Computed values

r²SCAN+rVV10 gives the 119Sn Mössbauer spectrum of Sn5SbTe4 (I4/mmm) an average Mössbauer isomer shift (IS) referenced to CaSnO3 or SnO2 of 3.25 mm/s.

r2SCAN meta-GGA gives the 119Sn Mössbauer spectrum of Ca3Rh2Sn7 intermetallic (Cmmm) an average Mössbauer isomer shift (IS) referenced to CaSnO3 or SnO2 of 2.12 mm/s.

r2SCAN meta-GGA predicts that the 119Sn Mössbauer spectrum of La2Sc3Sn4 intermetallic (P2_1/c) has an average Mössbauer isomer shift (IS) referenced to CaSnO3 or SnO2 of 1.86 mm/s.

r2SCAN meta-GGA predicts that the 119Sn Mössbauer spectrum of Ca2GaSn2 intermetallic (C2/m) has an average Mössbauer isomer shift (IS) referenced to CaSnO3 or SnO2 of 2.05 mm/s.

r2SCAN meta-GGA predicts that the 119Sn Mössbauer spectrum of Sr2Ag4ZnSn3 intermetallic (P-4m2) has an average Mössbauer isomer shift (IS) referenced to CaSnO3 or SnO2 of 1.95 mm/s.

r2SCAN meta-GGA gives the 119Sn Mössbauer spectrum of La2Ni4IrSn3 intermetallic (P-4m2) an average Mössbauer isomer shift (IS) referenced to CaSnO3 or SnO2 of 1.70 mm/s.

r2SCAN meta-GGA gives the 119Sn Mössbauer spectrum of BaCaSn3 (Cmcm) an average Mössbauer isomer shift (IS) referenced to CaSnO3 or SnO2 of 2.21 mm/s.

r2SCAN meta-GGA predicts that the 119Sn Mössbauer spectrum of Ca4AuSn8 intermetallic (Pmm2) has an average Mössbauer isomer shift (IS) referenced to CaSnO3 or SnO2 of 2.32 mm/s.

r2SCAN meta-GGA predicts that the 119Sn Mössbauer spectrum of LiLuSn intermetallic (P6_3mc) has an average Mössbauer isomer shift (IS) referenced to CaSnO3 or SnO2 of 1.72 mm/s.

r2SCAN meta-GGA gives the 119Sn Mössbauer spectrum of cobalt tin boride Co6Sn4B (P6_3/mmc) an average Mössbauer isomer shift (IS) referenced to CaSnO3 or SnO2 of 1.62 mm/s.

r2SCAN meta-GGA predicts that the 119Sn Mössbauer spectrum of Sr2Ga2Sn3 intermetallic (C2/m) has an average Mössbauer isomer shift (IS) referenced to CaSnO3 or SnO2 of 2.32 mm/s.

r2SCAN meta-GGA gives the 119Sn Mössbauer spectrum of CuAuSn6 intermetallic (C2/m) an average Mössbauer isomer shift (IS) referenced to CaSnO3 or SnO2 of 2.36 mm/s.

r2SCAN meta-GGA predicts that the 119Sn Mössbauer spectrum of Ba3Au3Sn8 (C2/m) has an average Mössbauer isomer shift (IS) referenced to CaSnO3 or SnO2 of 2.33 mm/s.

r2SCAN meta-GGA gives the 119Sn Mössbauer spectrum of barium tin germanide Ba6SnGe2 (Immm) an average Mössbauer isomer shift (IS) referenced to CaSnO3 or SnO2 of 1.95 mm/s.

r2SCAN meta-GGA predicts that the 119Sn Mössbauer spectrum of nickel tin antimonide Ni3Sn5Sb (P2/m) has an average Mössbauer isomer shift (IS) referenced to CaSnO3 or SnO2 of 2.30 mm/s.

r²SCAN+rVV10 gives the 119Sn Mössbauer spectrum of indium tin sulfide InSnS2 (P-1) an average Mössbauer isomer shift (IS) referenced to CaSnO3 or SnO2 of 3.22 mm/s.